We ran GGA-PBEsol on BiAsO4 (bismuth arsenate) (#82) (remark: doubtful) and found that its hole effective mass (harmonic mean over directions) is 6.258 m_0. We ran rSCAN on Sc2SnHfO6 (#148) (at p = 3 GPa) and found that its hole effective mass (harmonic mean over directions) is 1.609 m_0. When SnO2 (tin dioxide) (#180) is calculated with r²SCAN+D3(BJ) (remark: doubtful), the hole effective mass (harmonic mean over directions) is 6.497 m_0. When CuNbO3 (#167) (under uniaxial strain of -1.2% in the [1-100] direction) is calculated with LDA, the hole effective mass (harmonic mean over directions) is 2.384 m_0, the E_strained − E_unstrained is 0.334 meV per atom and the applied uniaxial stress (σ > 0 for tension) is -0.826 GPa. We ran r²SCAN+rVV10 on YScInN3 (#107) and found that its hole effective mass (harmonic mean over directions) is 0.412 m_0. When CsLiSO (#156) (lattice parameters set to RbLiSO values) is calculated with AM05 (remark: doubtful), the hole effective mass (harmonic mean over directions) is 4.361 m_0. We ran WC on Tl3AsS3 (R3m) and found that its hole effective mass (harmonic mean over directions) is 0.369 m_0. When Pb3ZrTi2O9 (#25) ((100) plane strained biaxially by +1%) is calculated with r²SCAN (remark: doubtful), the hole effective mass (harmonic mean over directions) is 0.559 m_0. When HfTi2GeO8 (Imm2) (on the lattice of HfSn2GeO8) is calculated with GGA-PBE, the hole effective mass (harmonic mean over directions) is 2.163 m_0. When Ba3ZrTi2O9 (Pmm2) (at 1.5 GPa) is calculated with GGA-PBEsol (remark: doubtful), the hole effective mass (harmonic mean over directions) is 1.265 m_0. We ran GGA-PBE on ordered Ge1.5Si1.5N4 (#146) (remark: doubtful) and found that its hole effective mass (harmonic mean over directions) is 1.499 m_0. When LiAsI4 (#12) is calculated with PBE+D3(BJ), the hole effective mass (harmonic mean over directions) is 0.859 m_0, the shear modulus (VRH average) is 10.39 GPa, the E_Hill is 25.95 GPa and the polycrystalline Poisson's ratio ν (Hill average) is 0.249.